## In₃Ag₂Co₂Sb₃ (space group P3m1)
HSE06 hybrid DFT results
calculated band gap: 0.00 eV

## SiO₂ (space group Cc)
GGA-PBEsol results
calculated band gap: 5.61 eV
measured: SiO2 (amorphous, fused silica): band gap = 9.0 eV (298 K)

## FePd₅ (space group Cmmm)
EAM (force field) results
G_VRH: 55.19 GPa
Young's modulus (Voigt–Reuss–Hill average): 151.5 GPa
VRH Poisson's ratio: 0.372
vL (polycrystal): 4.874 km s⁻¹
isotropic aggregate VS: 2.198 km s⁻¹
Debye temperature (elastic): 304.4 K

## CoRu2 (space group Cmcm)
MACE-MPA-0 (machine-learned potential) results
formation energy per atom: 0.16 eV atom⁻¹

## Cu₂C₂N₂SeO (space group P3m1)
r2SCAN meta-GGA results
formation energy per atom: 0.07 eV atom⁻¹

## CdS (space group I4̄m2), at the lattice parameters of MnS
PET-OMat-S (machine-learned potential) results
remark: doubtful
G_VRH: 10.55 GPa
Young's modulus (Voigt–Reuss–Hill average): 30.58 GPa
C11: 119.4 GPa
C12: 84.69 GPa
C13: 97.09 GPa
C33: 106.6 GPa
measured: unstrained CdS (P63mc): shear modulus = 15 GPa; unstrained CdS (hexagonal, P63mc): Young's modulus = 42 GPa (293 K, polycrystal average from single-crystal data)

## Cs₂TcF₆ (space group P3̄m1), sheared by +0.75% between the [11̄00] and [0001] axes
GGA-PBEsol results
total energy per atom referenced to zero strain: 0.034 meV per atom
stress in shear: 0.074 GPa

## Sc3IrRhPb (space group I4/mmm), I4/mmm order with 80% unlike pairs
BEEF-vdW results
density of electronic states g(E) within roughly 0.4 eV on either side of the Fermi level: 0.604 states/eV per atom

## ThMn₂Si₂ (space group I4/mmm), spiral order, spins rotating in 120° steps
GGA-PBEsol results
net magnetic moment μ: 0.00 μ_B/atom

## RbMgNaTe2 (space group I-4m2)
HSE06 hybrid DFT results
formation energy per atom: -1.07 eV atom⁻¹

## Ti₃NbCo₂ (space group P4/mmm)
r2SCAN-L results
volume: 14.5 Å^3/atom

## ScNi₂Cd (space group Fm3̄m), at the lattice parameters of ScPd₂Cd
WC results
calculated band gap: 0.00 eV

## ZrTeSe₄ (space group C2/m), (100) plane strained biaxially by +3%
r2SCAN+D3(BJ) results
total energy per atom referenced to zero strain: 16.80 meV per atom
mean in-plane normal stress in the tension-positive convention: 3.247 GPa

## AlB2N2P (space group P3m1), at 2 GPa
GGA-PBEsol results
volume: 9.3 Å^3/atom

## Mn₃Cu₅ (space group P2/m), at the lattice parameters of Mn₃Pd₅
HSE06 hybrid DFT results
density of electronic states g(E) within roughly 0.4 eV on either side of the Fermi level: 0.313 states/eV per atom
largest atomic spin magnetic moment: 4.458 Bohr magnetons

## IrCo₂CuGa₄ (space group R3̄m)
GGA-PBEsol results
density of electronic states g(E) within roughly 0.2 eV on either side of the Fermi level: 0.519 states/eV per atom
G_VRH: 31.03 GPa
Young's modulus (Voigt–Reuss–Hill average): 88.26 GPa
C11: 285.9 GPa
C12: 148.7 GPa
C13: 127.1 GPa